Calculated properties

Crystal  Symmetry  Case  Method  Remark  Result
MnP-type NiSi  Pnma  S on Si's site  PBEsol  not checked against measurements  change in formation energy at a hydrostatic volume change of -1.5% 21 meV; change in formation energy at a hydrostatic volume change of +1.5% -21 meV; change in formation energy at -2% biaxial strain in the (001) plane 25 meV; change in formation energy at +2% biaxial strain in the (001) plane -53 meV; change in formation energy at -1% strain under uniaxial stress along [100] 1 meV; change in formation energy at +1% strain under uniaxial stress along [100] -4 meV
amorphous SiOCN with 11% H (modelled as Si40O40N18C10H14)  -  one He atom, at one cell's bottleneck, in a ring of 7 Si, 2 N and 5 O atoms, centred 1.76 Å from the nearest atom of the undisturbed glass, closest contact He to O 2.18 Å  rev-vdW-DF2 on r2SCAN+rVV10 geometries  not checked against measurements; the glass is a bond-switching model  barrier to permeation (highest point of the easiest path through the glass, relative to the free gas) 0.68 eV; barrier to diffusion (highest point of the easiest path through the glass, relative to the lowest site) 0.74 eV
amorphous HfO<sub>2</sub> with 6.7 OH/nm²  -  reaction Ru(PhEt)(Et-chd) → Ru(PhEt)* + Et-chd (Ru(PhEt)(Et-chd) = (1-ethyl-1,4-cyclohexadiene)(ethylbenzene)ruthenium), supercell area of 1.19 nm²  r2SCAN+rVV10  this method missed its lab check on barriers; a higher saddle may lie on the way; a lower path may exist; a structure isn't fully relaxed; crowded by its periodic images; one patch of a glass that a learned potential made; the saddle may be that of another motion  activation barrier (from the adsorbed state) 2.55 eV
bond-breaking step RuO<sub>3</sub>* → RuO<sub>2</sub>* + O* on iodine-precovered ruthenium (0001), 5.9 I nm⁻²  -  A = 1.02 nm²  optB88-vdW//rev-vdW-DF2  the same calculation in rev-vdW-DF2 missed its lab check on clean surfaces' barriers; the saddle has no imaginary mode on a rigid slab; any barrier to entering the layer is left out  energy of the transition state relative to the gas-phase reactant -2.83 eV
a-In–Ga–Zn–O with cation ratio In:Ga:Zn = 2:1:1  -  O atom (bonded to 2 In and 2 Zn; 2.50 Å from the defect) at an O vacancy holding one H (charge +1; as H on metal; the missing O was bonded to 1 In, 1 Ga and 2 Zn; nearest metals In at 1.9 Å, Zn at 2.0 Å, Zn at 2.1 Å, Ga at 2.2 Å and Ga at 3.6 Å)  r²SCAN  such values missed their lab check; a learned potential made the glass  quadrupole coupling C_Q of ¹⁷O 3.73 MHz; field-gradient asymmetry η 0.42
[Sn(H<sub>2</sub>O)<sub>5</sub>]²⁺ + C<sub>2</sub>H<sub>4</sub>NO<sub>2</sub>⁻ = [Sn(C<sub>2</sub>H<sub>4</sub>NO<sub>2</sub>)(H<sub>2</sub>O)<sub>2</sub>]⁺ + 3 H<sub>2</sub>O (aqueous)  -  ligand, in any protonation state: glycinate  r2SCAN-D4/SMD//B3LYP-D4 with no outer waters  the same calculation in ωB97M-V/SMD missed its lab check; the method's mean absolute error on like measurements is 8.8 log units  log10 of the binding constant at 25 °C 17.4
the (311) twin boundary in β-Ga2O3  -  -  HSE06  not checked against measurements; a lower structure may exist  grain boundary energy 1.387 J/m²
Ir  Fm-3m, no. 225  unsupported (100) film with a thickness of 1.16 nm, made, thickness: 6 atomic layers, adsorbate: H (ordered, top side only), coverage: 6.7 atoms/nm²  PBEsol + non-self-consistent spin-orbit coupling on rescaled r2SCAN geometries  -  density of states at the Fermi level (per atom of the conductor) 0.996 states/(eV atom)
α-cristobalite SiO2(101) with 4.9 single silanols per nm²  -  reaction O-Hf(NEtMe)3* → O-Hf(NEtMe)(NMeCHMe)* + HNEtMe (hydrogen transfer between ligands; following O-H* + Hf(NEtMe)4 → O-Hf(NEtMe)3* + HNEtMe; the grafted Hf is bonded to one O and one OH of the surface), 1.63 nm² cell  transition-state theory on rev-vdW-DF2//r2SCAN+rVV10  not checked against measurements; the products lie above the transition state  log10 of the rate constant of crossing the barrier in s⁻¹ (100 °C) -4.0; log10 of the rate constant of crossing the barrier in s⁻¹ (200 °C) -0.4; log10 of the rate constant of crossing the barrier in s⁻¹ (300 °C) 2.0; log10 of the rate constant of crossing the barrier in s⁻¹ (400 °C) 3.6
bare bixbyite In2O3(111)  -  reaction InCl3* + N2H4(g) → InCl3(N2H4)* at a top In atom (originally bonded to 5 O), 1.78 nm² cell  HSE06-D3(BJ)//r2SCAN+rVV10  not checked against measurements; a state may be metastable; the last uptake includes an O atom's return to its site  reaction energy of the ligand's uptake -1.28 eV
WCl<sub>6</sub>* → WCl<sub>5</sub>* + Cl* on W(110)  -  -  rev-vdW-DF2  it probably has a faster way to split  W-Cl distance in the transition state (breaking bond) 3.34 Å; magnitude of the transition state's imaginary frequency (rigid slab) 47 cm-1; net Bader charge on the adsorbate in the transition state -1.20 e; zero-point correction to the forward barrier -0.01 eV
B<sub>2</sub>Rh<sub>6</sub>Sn<sub>5</sub>  P-62m, no. 189  r²SCAN geometry  r²SCAN  -  ballistic conductance per area (across the (0001) plane) 0.346 ×10¹⁵ S/m²; ballistic conductance per area (across the (10-10) plane) 0.307 ×10¹⁵ S/m²; ballistic conductance per area (across the (11-20) plane) 0.315 ×10¹⁵ S/m²; ballistic conductance per area (across the (10-11) plane) 0.323 ×10¹⁵ S/m²
gas-phase reaction TiCl3(OH) → TiCl2(OH) + Cl  -  -  PBE0-D3(BJ)  -  Ti-Cl distance to the leaving ligand in the reactant 2.180 Å; total Wiberg-Mayer bond order to the leaving ligand 1.02; relaxed force constant of the bond that breaks 249 N/m; Bader charge on the leaving ligand in the reactant -0.55 e; electronic dissociation energy to unrelaxed fragments 422 kJ/mol
CH2CHCHCHCCH adsorbed on Al-terminated θ-CuAl2(001)  -  -  detailed balance with unit sticking on optB88-vdW//rev-vdW-DF2  the same calculation in rev-vdW-DF2 missed its lab check on binding energies  log10 of the desorption rate constant in s⁻¹ (200 °C) -13.5; log10 of the desorption rate constant in s⁻¹ (300 °C) -7.5; log10 of the desorption rate constant in s⁻¹ (400 °C) -3.4
pristine (100) surface of TiN  -  full inhibitor layer of trimethoxy(propyl)silane (bound by Si(nPr)(OMe)3 → SiC5H13O2* + CH3O*), 1.78 nm² supercell, coverage of 1.7 molecules/nm²  RPBE//r2SCAN+rVV10  r2SCAN+rVV10 missed its lab check on layers' densities and losses; its electronic state is in doubt  mean reaction energy per molecule 0.96 eV; reaction energy of putting back the most weakly held molecule 1.68 eV
the reaction CH3NH* → CH3* + NH* on Al-terminated Al3Ti(110)  -  -  r2SCAN+rVV10//rev-vdW-DF2  the same calculation in rev-vdW-DF2 missed its lab check  activation barrier from the adsorbed reactant 1.87 eV
single Rh adatom at a B-type step on Rh(111) with 50% Ge in the edge row, at every other site  -  -  transition-state theory on PBEsol  the same calculation in r2SCAN+rVV10 missed its lab check on barriers; the adatom is metastable, as it's lower once it enters or rearranges the surface; the added element's arrangement is assumed  rate per path of descending the step by a hop (25 °C) 100 s⁻¹; rate per path of descending the step by a hop (100 °C) 12000 s⁻¹; rate per path of descending the step by a hop (250 °C) 2.8e+06 s⁻¹; rate per path of descending the step by a hop (400 °C) 5.7e+07 s⁻¹
adsorbed cyclo[CH(CH<sub>2</sub>CH<sub>3</sub>)CH<sub>2</sub>CH<sub>2</sub>CH<sub>2</sub>CH<sub>2</sub>] on the Al-terminated RuAl(100) surface  -  -  r2SCAN+rVV10//rev-vdW-DF2  the same calculation in rev-vdW-DF2 missed its lab check  adsorption energy (negative if bound) -0.57 eV; formation energy (against CH4(g) and H2(g)) 4.70 eV
amorphous Ga-Zn mixed oxide with a molar Ga-to-Zn ratio of 2:1  -  O atom (bonded to 3 Ga and 1 Zn; to 2 Ga and 1 Zn without the defect; 2.88 Å from the defect) at an O vacancy holding one H (charge +1; as H on metal; the missing O was bonded to 2 Ga and 1 Zn; nearest metals Ga at 1.8 Å, Zn at 2.0 Å, Ga at 2.5 Å, Zn at 3.1 Å and Ga at 3.3 Å)  HSE06 on r2SCAN geometries  such values missed their lab check; a learned potential made the glass  quadrupole coupling C_Q of ¹⁷O -2.46 MHz
diamond cubic Si  Fd-3m  interstitial vanadium (V, which isn't a vacancy), charge +2, spin 3/2, about Td symmetry, nucleus: Si with 4 Si at 2.35 to 2.36 Å, 5.96 Å from the atom with the most spin, mean of 12 alike  HSE06  -  net spin on the atom (in its Voronoi cell) 0.002 electrons; net p spin on the atom (in its PAW sphere) 0.001 electrons
amorphous InGaZnO<sub>4</sub> with 6.9 OH/nm²  -  reaction O-H* + HfCl4 → O-HfCl3* + HCl at a full inhibitor layer of butanethiol (bound by BuSH + OH* → C4H9S* + H2O; 5.2 per nm²), less one molecule per cell,, 1.16 nm² surface unit cell, gas-phase pressure of 10 Pa  transition-state theory on HSE06-D3(BJ)//r2SCAN+rVV10  not checked against measurements; from a constrained structure, not a true saddle; one patch of a glass that a learned potential made; the separated products may be too high; the slab has a lower form; the true top may be higher; with estimated vibrations  log10 of the net rate per site in s⁻¹, ignoring competing reactions (150 °C) 2.9; log10 of the net rate per site in s⁻¹, ignoring competing reactions (250 °C) 2.0; log10 of the net rate per site in s⁻¹, ignoring competing reactions (350 °C) 1.4
amorphous Si<sub>3</sub>N<sub>4</sub> (NH<sub>2</sub>: 4.3 nm⁻², NH: 4.3 nm⁻²)  -  O atom (bonded to Ru, and to Si of the surface) of intact adsorbed RuO4, adsorption density 0.86 nm⁻²  PBEsol ΔSCF on r2SCAN+rVV10 geometries  not checked against measurements; one small patch, and a learned potential made the glass; the surface is metastable, as it has a lower form; a bond of the surface opens; less sure, as electrons probably drifted into a level that the hole pulls down  core-level O 1s binding-energy shift (relative to O bonded to Ru in gaseous RuO4) -4.71 eV
S-phase Al<sub>2</sub>CuMg  -  -  TASK  not checked against measurements  Fermi surface area summed over both spins 25.0 Å⁻²; mean Fermi velocity 10.6 ×10⁵ m/s; density of states at the Fermi level 0.271 states/(eV atom)
clean C54-TiSi<sub>2</sub>(001)  -  surface Ti atom (bonded to H and 8 Si, and to C and Mg of the adsorbate; level with the adsorbate-free surface's top heavy atom) beside intact adsorbed MgCp2, adsorption density 0.64 nm⁻²  RPBE ΔSCF on r2SCAN+rVV10 geometries  its lab check passed, but had no case like this; the thin slab distorts; the surface is metastable, as it has a lower form; partly dissociated, with a bond stretched by over 18%; its calibration, in a metal, may not carry over  core-level Ti 2p3/2 binding energy (from the Fermi level, calibrated to one measured line) 453.96 eV
cubic SiC (3C, F-43m) with 3.7% of the carbon atoms replaced by gallium (1.8×10²¹ cm⁻³)  -  non-SOC calculation, ordered array of neutral impurities, host at its undoped r2SCAN lattice constants  LAK on r2SCAN geometries  not checked against measurements; the valence band edge is ill-defined  theoretical mean energy of the majority-spin Ga p level in the gap (above the valence band edge) 0.87 eV; theoretical bottom of the majority-spin Ga p level in the gap (above the valence band edge) -0.050 eV; theoretical top of the majority-spin Ga p level in the gap (above the valence band edge) 1.46 eV; filling of the majority-spin Ga p level in the gap 99 %; share on Ga of the majority-spin Ga p level in the gap 31 %
dipolar dissociation (DD) channel e⁻ + ZrCl<sub>4</sub>(C<sub>2</sub>H<sub>4</sub>) → Cl⁻ + [ZrCl<sub>3</sub>(C<sub>2</sub>H<sub>4</sub>)]⁺ + e⁻ (gas phase)  -  -  r2SCAN-D4//ωB97X-D3(BJ)  not checked against measurements  thermochemical threshold energy at 0 K 7.62 eV
NH<sub>3</sub> adsorbed on Mo(110) with an Cl precoverage of 5.3 nm⁻²  -  A = 1.12 nm²  optB88-vdW//rev-vdW-DF2  the same calculation in rev-vdW-DF2 missed its lab check on clean surfaces  adsorption energy (negative if bound) -0.96 eV; change in adsorption energy from the clean surface (positive if weaker) 0.15 eV
Y  P63/mmc  extrinsic stacking fault on (0001)  RPBE on r2SCAN geometries  not checked against measurements  fault energy 163 mJ/m²
Cl-passivated Si(001)-2×1  -  reaction AsH3(g) + Cl* → AsH2* + HCl(g) (exchange with a surface group; the two bonds swap partners) at a surface Ge atom next to Si, simulation cell of area 2.36 nm²  HSE06-D3(BJ)//r2SCAN+rVV10  not checked against measurements; includes a rearrangement after desorption  desorption energy of the gaseous product -0.17 eV
adsorbed atomic F on Si-terminated CoSi<sub>2</sub>(111)  -  -  rev-vdW-DF2  -  zero-point energy change on adsorption 0.05 eV; net Bader charge on the adsorbate -0.86 e; work function change on adsorption (one adsorbate per 1.12 nm²) 0.22 eV; highest harmonic wavenumber of the adsorbate 609 cm-1
4H-SiC  P63mc  In on Si's site, on the 2b site with 4 C neighbours at a mean 1.89 Å  HSE06  may be too deep; may be too shallow; a lower state may be missing; the host's gap may be too narrow; not checked against measurements  transition level above valence band (0/-1) 0.45 eV; transition level below conduction band (0/-1) 2.69 eV
iPrOH adsorbed on hydroxylated wurtzite ZnO(10-10), with 3.0 terminal OH, 3.0 bridging OH and 3.0 H2O per nm²  -  adsorbed as the whole molecule, 0.75 per square nanometre  HSE06-D3//r2SCAN+rVV10  not checked against measurements  adsorption energy (negative if bound) -0.81 eV